Compound; System; Functional; Remark; Result
Pt at the coincidence interface of Cu(111) with bcc Ta(110); one solute atom per 0.78 nm², matched at 14:10 surface cells, rotated by 10.2°, Ta strained by 3.1% and -2.7%; RPBE; "the same calculation in r2SCAN missed its lab check; an idealized interface, with no sites tried inside the Ta; the conductor would break within itself first"; Rice-Wang embrittlement energy per solute atom, signed negative for embrittlers and positive for cohesion enhancers, solute ending up on the Ta fracture surface -0.46 eV
Mn at the coincidence-site interface formed by Mo(110) and 3C-SiC(111) with Si termination; one solute atom per 0.84 nm², matched at 6:5 surface cells, rotated by 19.5°, SiC strained by 2.3% and 0.2%; r2SCAN; "this method missed its lab check; an idealized interface, with no sites tried inside the SiC; includes a transfer of charge that parted faces wouldn't have"; "Rice-Wang change in work of separation per solute atom, solute on the SiC fracture surface (negative if embrittling) -0.06 eV; solute-induced change in the work of separation per unit area, with the solute left on the SiC fracture surface -0.01 J m-2"
Cd solute at the Σ7(321)[-111] STGB of fcc Al; one solute atom per 1.19 nm²; r2SCAN; only its sign was checked against measurements; "solute-induced change in the work of separation per solute atom in the Rice-Wang model, solute staying where cleavage leaves it (negative = embrittling) -0.17 eV; change in ideal work of separation per area, solute remaining where cleavage leaves it -0.02 J m-2"
Sb-for-Si substitution at the (110) twin interface in MnP-type NiSi; one solute atom per 0.68 nm²; PBEsol; "not checked against measurements; the fracture surfaces are metastable"; change in ideal work of separation per segregant atom, Rice-Wang thermodynamic model, segregant at its most favourable site on either fracture surface (negative if embrittling) -2.01 eV
Mn at the Σ13 (510)[001] STGB in fcc Cu; one solute atom per 0.98 nm²; RPBE; only its sign in r2SCAN was checked against measurements; change in ideal work of separation per segregant atom, Rice-Wang thermodynamic model, segregant at its most favourable site on either fracture surface (negative if embrittling) 0.52 eV
B_Si at the CoSi2(111)/3C-SiC(111) coincidence interface with Si termination on both sides; one solute atom per 1.10 nm², matched at 9:13 surface cells, rotated by 13.9°, SiC strained by 1.5% and 1.5%; PBEsol; "the same calculation in r2SCAN missed its lab check; an idealized interface, with no sites tried inside the SiC; includes a transfer of charge that parted faces wouldn't have"; Rice-Wang change in work of separation per solute atom, solute on the SiC fracture surface (negative if embrittling) 0.49 eV
N at the coincidence interface between Cu(111) and N-terminated TiN(111); one solute atom per 0.66 nm², matched at 4:3 surface cells, rotated by 30°, TiN strained by -2.4% and -2.4%; PBEsol; "the same calculation in r2SCAN missed its lab check; an idealized interface, with no sites tried inside the TiN"; Rice-Wang embrittlement energy per solute atom, signed negative for embrittlers and positive for cohesion enhancers, solute ending up on the Cu fracture surface -0.66 eV
S at the coincidence interface of Rh(111) with N-terminated TiN(111); one solute atom per 1.00 nm², matched at 16:13 surface cells, rotated by 13.9°, TiN strained by -0.4% and -0.4%; RPBE; "the same calculation in r2SCAN missed its lab check; an idealized interface, with no sites tried inside the TiN"; Rice-Wang change in work of separation per solute atom, solute on the TiN fracture surface (negative if embrittling) 0.69 eV
tungsten at the Σ3 (110) twist boundary in body-centered cubic molybdenum; one solute atom per 0.84 nm²; r2SCAN; only its sign was checked against measurements; "change in ideal work of separation per segregant atom, Rice-Wang thermodynamic model, segregant at its most favourable site on either fracture surface (negative if embrittling) 0.00 eV; Δ(2γ_int), solute at its most stable site on either fracture surface 0.00 J m-2"
H at the Ir/TiN coincidence phase boundary with (111) planes facing each other and N-terminated TiN; one solute atom per 1.02 nm², matched at 16:13 surface cells, rotated by 13.9°, TiN strained by 0.8% and 0.8%; RPBE; "the same calculation in r2SCAN missed its lab check; an idealized interface, with no sites tried inside the TiN"; Rice-Wang change in work of separation per solute atom, solute on the TiN fracture surface (negative if embrittling) -1.14 eV
interstitial H at the coincidence interface of C54 TiSi2(001) with Ta-terminated WC-type TaN(0001); one solute atom per 1.38 nm², matched at 7:19 surface cells, rotated by 4.2°, TaN strained by -1.2% and -1.8%, with a the shortest axis and c the longest; RPBE; "the same calculation in r2SCAN missed its lab check; an idealized interface, with no sites tried inside the TaN; the conductor would break within itself first"; Rice-Wang change in work of separation per solute atom, solute on the TaN fracture surface (negative if embrittling) -1.20 eV
B interstitial at the coincidence-lattice interface between Al3Sc(111) and Ti(0001); one solute atom per 0.87 nm², matched at 1:4 surface cells, rotated by 0°, Ti strained by -1.6% and -1.6%; PBEsol; "the same calculation in r2SCAN missed its lab check; an idealized interface, with no sites tried inside the Ti; a lower, rearranged form isn't counted; the conductor would break within itself first"; Rice-Wang change in work of separation per solute atom, solute on the Al3Sc fracture surface (negative if embrittling) 0.37 eV
interstitial F in the coincidence interface between Ta-terminated WC-type TaN(0001) and Si-terminated CoSi2(111); one solute atom per 0.86 nm², matched at 7:12 surface cells, rotated by 10.9°, TaN strained by -2.2% and -2.2%; r2SCAN; "this method missed its lab check; an idealized interface, with no sites tried inside the TaN; the conductor would break within itself first"; "Rice-Wang change in work of separation per solute atom, solute on the TaN fracture surface (negative if embrittling) -3.36 eV; solute-induced change in the work of separation per unit area, with the solute left on the TaN fracture surface -0.63 J m-2"
Cl at the Σ7 (0001) twist GB in hcp Ru; one solute atom per 1.33 nm²; PBEsol; only its sign in r2SCAN was checked against measurements; change in ideal work of separation per segregant atom, Rice-Wang thermodynamic model, segregant at its most favourable site on either fracture surface (negative if embrittling) -4.88 eV
carbon interstitial at the coincident-site interface joining Al3Sc(111) to the Ta-terminated WC-type TaN(0001) face; one solute atom per 0.87 nm², matched at 1:4 surface cells, rotated by 0°, TaN strained by -1.6% and -1.6%; RPBE; "the same calculation in r2SCAN missed its lab check; an idealized interface, with no sites tried inside the TaN; a lower, rearranged form isn't counted; the conductor would break within itself first"; Rice-Wang change in work of separation per solute atom, solute on the Al3Sc fracture surface (negative if embrittling) 0.05 eV
Sn at the Mo(110)/TiN(001) coincidence interface; one solute atom per 0.84 nm², matched at 12:10 surface cells, rotated by 26.2°, TiN strained by -1.9% and -4.1%; RPBE; "the same calculation in r2SCAN missed its lab check; an idealized interface, with no sites tried inside the TiN; the fracture surfaces are metastable"; Rice-Wang embrittlement energy per solute atom, signed negative for embrittlers and positive for cohesion enhancers, solute ending up on the Mo fracture surface -2.05 eV
Cu in place of Al at the Σ = 9 (221) symmetric tilt grain boundary (tilt axis [1-10]) in CsCl-type RuAl; one solute atom per 0.80 nm²; PBEsol; not checked against measurements; solute-induced change in the work of separation per solute atom in the Rice-Wang model, solute staying where cleavage leaves it (negative = embrittling) -0.06 eV
S substituting for Si at the coincidence interface of tetragonal MoSi2(110) with β-Si3N4(0001); one solute atom per 0.53 nm², matched at 3:1 surface cells, rotated by 29.9°, Si3N4 strained by 3.1% and 2.8%; RPBE; "the same calculation in r2SCAN missed its lab check; an idealized interface, with no sites tried inside the Si3N4; the fracture surfaces are metastable"; Rice-Wang change in work of separation per solute atom, solute on the MoSi2 fracture surface (negative if embrittling) 0.25 eV
Cl at the Ru(0001)/β-Si3N4(0001) coincidence interface; one solute atom per 1.58 nm², matched at 25:3 surface cells, rotated by 30°, Si3N4 strained by 2.6% and 2.6%; r2SCAN; "this method missed its lab check; an idealized interface, with no sites tried inside the Si3N4; includes a transfer of charge that parted faces wouldn't have"; "Rice-Wang change in work of separation per solute atom, solute on the Si3N4 fracture surface (negative if embrittling) -3.02 eV; solute-induced change in the work of separation per unit area, with the solute left on the Si3N4 fracture surface -0.31 J m-2"
Ag segregant at the Ta-terminated Cu(111)/WC-type TaN(0001) coincidence interface; one solute atom per 0.66 nm², matched at 4:3 surface cells, rotated by 30°, TaN strained by -0.6% and -0.6%; RPBE; "the same calculation in r2SCAN missed its lab check; an idealized interface, with no sites tried inside the TaN; the conductor would break within itself first"; Rice-Wang embrittlement energy per solute atom, signed negative for embrittlers and positive for cohesion enhancers, solute ending up on the Cu fracture surface -0.42 eV
Cl occupying Si sites at the coincidence-lattice interface of tetragonal WSi2(110) against Ti-terminated TiN(111); one solute atom per 0.71 nm², matched at 4:9 surface cells, rotated by 0.2°, TiN strained by 1.2% and 0.4%; RPBE; "the same calculation in r2SCAN missed its lab check; an idealized interface, with no sites tried inside the TiN; the conductor would break within itself first"; Rice-Wang change in work of separation per solute atom, solute on the TiN fracture surface (negative if embrittling) -4.83 eV
substitutional As on Si sites at the Σ11 (113)[1-10] symmetric tilt grain boundary of fluorite-type CoSi2; one solute atom per 0.94 nm²; PBEsol; "not checked against measurements; the fracture surfaces are metastable"; change in ideal work of separation per segregant atom, Rice-Wang thermodynamic model, segregant at its most favourable site on either fracture surface (negative if embrittling) -1.42 eV
interstitial H at the metastable form of the coincidence interface of RuAl(110) with O-terminated α-quartz SiO2(0001); one solute atom per 1.26 nm², matched at 10:6 surface cells, rotated by 0°, SiO2 strained by 1.1% and -1%; r2SCAN; "this method missed its lab check; an idealized interface, with no sites tried inside the SiO2; the partner has distorted; the clean interface may be only metastable; may not be fully relaxed; the host has moments that may be an artifact; the interface was relaxed in a higher electronic state; the conductor would break within itself first; the fracture surfaces are metastable; the bare oxygen-rich face may have a lower form"; "Rice-Wang change in work of separation per solute atom, solute on the RuAl fracture surface (negative if embrittling) 0.14 eV; solute-induced change in the work of separation per unit area, with the solute left on the RuAl fracture surface 0.02 J m-2"
Zn at the Cu(111)/β-Si3N4(0001) coincidence interface; one solute atom per 0.50 nm², matched at 9:1 surface cells, rotated by 0°, Si3N4 strained by -0.3% and -0.3%; RPBE; "the same calculation in r2SCAN missed its lab check; an idealized interface, with no sites tried inside the Si3N4; the conductor would break within itself first; the fracture surfaces are metastable; includes a transfer of charge that parted faces wouldn't have"; Rice-Wang change in work of separation per solute atom, solute on the Si3N4 fracture surface (negative if embrittling) 0.01 eV
interstitial N at the Σ11 (113)[1-10] symmetric tilt grain boundary in L12 Al3Sc; one solute atom per 1.11 nm²; PBEsol; not checked against measurements; solute-induced change in the work of separation per solute atom in the Rice-Wang model, solute staying where cleavage leaves it (negative = embrittling) 0.01 eV
Cu segregant at the Ta-terminated Rh(111)/WC-type TaN(0001) coincidence interface; one solute atom per 1.00 nm², matched at 16:13 surface cells, rotated by 13.9°, TaN strained by 1.5% and 1.5%; r2SCAN; "this method missed its lab check; an idealized interface, with no sites tried inside the TaN; the host has moments that may be an artifact; the conductor would break within itself first"; "Rice-Wang embrittlement energy per solute atom, signed negative for embrittlers and positive for cohesion enhancers, solute ending up on the Rh fracture surface -0.20 eV; W_sep(segregated) − W_sep(clean), solute on the Rh free surface -0.03 J m-2"
Co impurity at the coincidence-matched Ru(0001)/Ta(110) (bcc) heterointerface; one solute atom per 0.76 nm², matched at 6:5 surface cells, rotated by 19.5°, Ta strained by 0.2% and -1.8%; r2SCAN; "this method missed its lab check; an idealized interface, with no sites tried inside the Ta; the conductor would break within itself first"; "Rice-Wang embrittlement energy per solute atom, signed negative for embrittlers and positive for cohesion enhancers, solute ending up on the Ta fracture surface -0.09 eV; W_sep(segregated) − W_sep(clean), solute on the Ta free surface -0.02 J m-2"
Cl segregant at the Ta-terminated Ir(111)/WC-type TaN(0001) coincidence interface; one solute atom per 1.02 nm², matched at 16:13 surface cells, rotated by 13.9°, TaN strained by 2.7% and 2.7%; PBEsol; "the same calculation in r2SCAN missed its lab check; an idealized interface, with no sites tried inside the TaN; the conductor would break within itself first"; Rice-Wang change in work of separation per solute atom, solute on the TaN fracture surface (negative if embrittling) -6.77 eV
Zn at the coincidence interface between Cu(111) and bilayer graphene; one solute atom per 0.66 nm², matched at 12:13 surface cells, rotated by 16.1°, graphene strained by -1.5% and -1.5%; RPBE+D4; "the same calculation in r2SCAN missed its lab check; an idealized interface, with no sites tried inside the graphene"; Rice-Wang embrittlement energy per solute atom, signed negative for embrittlers and positive for cohesion enhancers, solute ending up on the Cu fracture surface -0.10 eV
C substituting for Si at the B20 CoSi(001)/Ti-terminated TiN(111) coincidence interface; one solute atom per 1.15 nm², matched at 6:15 surface cells, rotated by 0°, TiN strained by 1.5% and -2.4%; PBEsol; "the same calculation in r2SCAN missed its lab check; an idealized interface, with no sites tried inside the TiN; the interface was relaxed in a higher electronic state; the conductor would break within itself first"; Rice-Wang change in work of separation per solute atom, solute on the CoSi fracture surface (negative if embrittling) 0.86 eV
P_Ni substitutional defect at the Σ7 (321)[-111] symmetric tilt GB in NiAl (CsCl type); one solute atom per 0.92 nm²; RPBE; not checked against measurements; change in ideal work of separation per segregant atom, Rice-Wang thermodynamic model, segregant at its most favourable site on either fracture surface (negative if embrittling) -0.96 eV
H at the coincidence interface of Ru(0001) with N-terminated TiN(111); one solute atom per 1.01 nm², matched at 16:13 surface cells, rotated by 13.9°, TiN strained by 0.3% and 0.3%; PBEsol; "the same calculation in r2SCAN missed its lab check; an idealized interface, with no sites tried inside the TiN"; Rice-Wang change in work of separation per solute atom, solute on the TiN fracture surface (negative if embrittling) -1.63 eV